[r2SCAN+rVV10] LiAgIn2Te4 (101) (I-4): surface energy σ = 0.42 J/m²
[r2SCAN meta-GGA] Be15MnS16 (I-43m) (remark: the magnetic order is undecided): max. atomic moment = 4.07 μB, magnetisation μ0M = 0.12 T, energetic preference for ferromagnetism over the lowest-lying alternative ordering = 0.0 meV per magnetic atom
[r2SCAN meta-GGA] CuPdF4 (C2/m) (remark: the magnetic order is undecided): magnetic moment = 0.17 μ_B/atom
[r2SCAN meta-GGA] U2CoAl4Ge2 (I4/mmm): max. atomic moment = 2.35 μB, magnetisation μ0M = 0.00 T, magnitude of the spin polarisation of the Fermi-level density of states = 0.00 %, energetic preference for ferromagnetism over the lowest-lying alternative ordering = -61 meV per magnetic atom
[the study of adsorption in HSE06+D4 (starting from r2SCAN's structures)] Hf6PtAl2 (11-21) (P-62m): energy of adsorption of CO from the D4-corrected HSE06 hybrid functional = -3.89 eV
[r2SCAN+rVV10] C6H6ON2S2 (P2_1/c): D_calc = 1.62 g/cm^3, energy above the convex hull of competing phases = 183 meV/atom, cohesive energy per atom = 4.79 eV per atom
[r2SCAN meta-GGA] alpha-Ti (P63/mmc), (10-11) surface: surface energy σ = 2.12 J/m²; vs measured: Ti (P63/mmc): mean surface energy 1.7 J/m²
[r2SCANh] CoB2O4 (C2/c): calculated minimum vertical gap between the valence and conduction bands = 3.31 eV, D_calc = 4.40 g/cm^3, energy above the convex hull of competing phases = 47 meV/atom
[r2SCAN+rVV10] SbAsSe3 (P2_1/c): volume per atom = 27.5 Å^3/atom
[r2SCAN+rVV10] ordered In0.5GaAl0.5O3 (Cm): D_calc = 5.72 g/cm^3, energy above the convex hull of competing phases = 52 meV/atom, cohesive energy per atom = 5.30 eV per atom
[r2SCAN meta-GGA] V5GaC2 (001) (Immm): surface energy σ = 2.43 J/m²
[HSE06 hybrid DFT] Hf3Ni3Sb4 (I-43d): calculated band-gap energy = 0.78 eV